Simulation summary

| Formula | Symmetry | Case | Functional | Remark | Result |
|---|---|---|---|---|---|
| MoTe2 | - | sheet, two layers, turned 180°, Te over a hollow | vdW-DF-cx | - | ionization energy 5.01 eV |
| Ga2NAs | Pmn21 | - | DFT (PBEsol) | - | density 5.826 g/cm³; mean distance to the nearest neighbour 2.082 Å; lattice constant a 3.532 Å; lattice constant b 6.359 Å; lattice constant c 5.796 Å; mean distance from As to its 4 nearest neighbours 2.395 Å |
| CdF2 (cadmium fluoride) | - | nanosheet, 2L, θ = 0°, F aligned over a deeper F atom | HSE06 hybrid DFT | - | calculated band gap 5.48 eV |
| MoWO6 | R-3m | superlattice period 2 + 2 | LAK | - | volume 13.9 Å³ per atom |
| CdMg3Se4 | Cm | - | r2SCAN meta-GGA | - | mean distance from Se to its 4 nearest neighbours 2.594 Å |
| HfSn3Se4S4 | R-3m | 2 + 2 superlattice | MACE-MPA-0 (machine-learned potential) | - | volume 26.0 Å³ per atom |
| MnFe2Ni | Pmmm | - | MS2 | - | density of states within about 0.4 eV of the Fermi level 0.632 states/eV per atom; spin polarisation near the Fermi level 11.55 %; largest spin moment on one atom 3.344 μB |
| CdHgZn2S4 | P3m1 | superlattice period 1 + 1 | DFT (PBEsol) | - | volume 22.0 Å³ per atom |
| HfZrSnSiO8 | Pmm2 | superlattice period 2 + 2 | DFT (PBE) | - | electron effective mass 0.62 electron masses |
| Pb4GeCSn2 | P-4m2 | superlattice period 1 + 1 | DFT-LDA | - | volume 28.7 Å³ per atom |
| InGaAsP | Pmm2 | superlattice period 1 + 1 | DFT (PBEsol) | - | density 5.034 g/cm³; mean distance to the nearest neighbour 2.472 Å; lattice constant a 4.064 Å; lattice constant b 4.073 Å; lattice constant c 17.36 Å; mean distance from As to its 4 nearest neighbours 2.527 Å |
| MoNiCuIr | Pmmm | - | DFT-LDA | doubtful: it includes the strain energy of another functional's geometry | formation energy 0.09 eV per atom |
| PdCuInBi | P3m1 | - | WC | - | calculated band gap 0.00 eV |
| ZnAl2S4 | - | sheet, two layers, parallel, S over Al | vdW-DF-cx | - | density of states within about 0.2 eV of the Fermi level 0.103 states/eV per atom |
| W2Ta2S3Te3Se2 | P3m1 | - | rVV10 | - | formation energy -0.50 eV per atom |
| GaS (gallium(II) sulfide) | - | nanosheet | PBE+D3 | - | ionization energy 6.20 eV |
| cubic Laves phase HfNi2 | - | - | optB88-vdW | - | density of states within about 0.4 eV of the Fermi level 0.798 states/eV per atom |
| Eu2SeTe | P4/mmm | - | DFT (PBEsol) | - | volume 29.6 Å³ per atom |
| TaNbAsP | Imm2 | superlattice period 1 + 1 | RPBE | - | density of states within about 0.4 eV of the Fermi level 0.248 states/eV per atom |
| ZnIn2S4 (zinc indium sulfide) | - | nanosheet, two monolayers stacked with a 180° twist, sulfur above zinc | DFT-LDA | - | calculated band gap 0.00 eV |
| HfTiPdZn | P4/mmm | superlattice period 2 + 2 | MACE-MPA-0 (machine-learned potential) | - | volume 17.0 Å³ per atom |
| AlGaN2 | P3m1 | superlattice period 4 + 4 | DFT (PBE) | - | hole mass (harmonic mean over directions) 0.683 m_e |
| SnGe3Te2Se2 | R3m | superlattice period 2 + 2 | DFT (PBEsol) | doubtful | hole mass (harmonic mean over directions) 0.142 m_e |
| MnFeCo2Pd2Ni2 | Pmmm | superlattice period 2 + 2 | DFT (PBEsol) | - | density 9.777 g/cm³; mean distance to the nearest neighbour 2.536 Å; lattice constant a 3.584 Å; lattice constant b 3.590 Å; lattice constant c 14.75 Å; mean distance from Fe to its 12 nearest neighbours 2.553 Å |